Computed values

Calculations on triclinic Al2Sr2Si2P5N (space group P1) with GGA-PBEsol yield a bulk elastic modulus of 78 GPa.
With EAM (force field), we obtain for rhombohedral Al3FeTiZr (space group R3m) (remark: doubtful: it relaxed to a cell whose proportions differ from the given one's by over 8%) a bulk elastic modulus of 115 GPa.
Calculations on trigonal SnGe4C (space group P3m1) with HSEsol yield a bulk elastic modulus of 81 GPa.
With PET-OMAD-S (machine-learned potential), we obtain for cubic AuCaSrSb (space group F-43m) a bulk elastic modulus of 45 GPa.
Calculations on tetragonal Al4GaN2P3 (space group I-4m2) with SG4 yield a bulk elastic modulus of 116 GPa.
Calculations on tetragonal AuAg2Hf (space group I4/mmm) with MACE-MPA-0 (machine-learned potential) yield a bulk elastic modulus of 124 GPa.
With GGA-PBEsol, we obtain for In5P3As2 (space group Imm2) a bulk elastic modulus of 62 GPa.
With GGA-PBEsol, we obtain for rhombohedral SnCdBr6 (space group R-3) a bulk elastic modulus of 23 GPa.